Simulation summary

Formula  Space group  System  Method  Remark  Result
MgAg2Cu  I-4m2  neutral Mg vacancy, 36-atom cell, from the pure elements  PBEsol  -  defect formation energy 1.79 eV
Ta3Ga2N  P4132  P substituting for N, 25% P  r2SCAN+SOC  doubtful: the average over energy may be far from the value at the Fermi level itself, and can even change the other way  density of states N(E) averaged over approximately E<sub>F</sub> ± 0.4 eV 0.394 states/eV per atom
triclinic Fe<sub>3</sub>O<sub>12</sub>Sc<sub>4</sub>V  #2  -  GAM  -  calculated band gap 0.00 eV
tetragonal Ca<sub>2</sub>NSrZn  #123  -  r2SCAN+SOC  -  density of states N(E) averaged over approximately E<sub>F</sub> ± 0.4 eV 0.649 states/eV per atom
rhombohedral potassium hexafluorophosphate  #148  O-on-F substitution, dopant: O, 4.17%  r2SCAN  -  total spin moment m<sub>s</sub> of the cell 1 Bohr magnetons; largest local magnetic moment (spin contribution) 0.747 Bohr magnetons
orthorhombic Hg<sub>3</sub>Mg<sub>2</sub>S<sub>4</sub>Se  #44  -  LDA  -  density of states N(E) averaged over approximately E<sub>F</sub> ± 0.4 eV 0.260 states/eV per atom
In2CrMnO6  P1  S substituting for O (site 4 of 6), 1 in 18  r2SCAN+rVV10  -  total spin moment m<sub>s</sub> of the cell 21 Bohr magnetons; largest local magnetic moment (spin contribution) 3.516 Bohr magnetons
tetragonal B<sub>2</sub>Nb<sub>3</sub>  #127  Cu-on-Nb substitution (12-fold site), site fraction 1/18  r2SCAN  -  lattice parameter a 6.175 Å; unit cell dimension c 3.284 Å; average bond length at the dopant site (12 nearest neighbors) 2.706 Å; per-atom volume change ΔV/V<sub>0</sub> -1.281 %
monoclinic lanthanum yttrium sulfide  #11  As-on-S substitution (5-fold site), site fraction 1/24  r2SCAN0  -  calculated largest gap near E<sub>F</sub> 2.247 eV; calculated electronic gap between occupied and empty levels 2.247 eV; total spin moment m<sub>s</sub> of the cell 1 Bohr magnetons; largest local magnetic moment (spin contribution) 0.509 Bohr magnetons
tetragonal AlNi<sub>2</sub>V  #123  -  AM05  -  density of states N(E) averaged over approximately E<sub>F</sub> ± 0.4 eV 0.899 states/eV per atom
monoclinic AsGeSc<sub>4</sub>Te<sub>2</sub>  #10  -  r2SCAN  -  lattice parameter a 6.931 Å; b-axis lattice constant 3.998 Å; unit cell dimension c 7.066 Å
NbAlCo2  I-4m2  -  LDA  -  calculated band gap 0.00 eV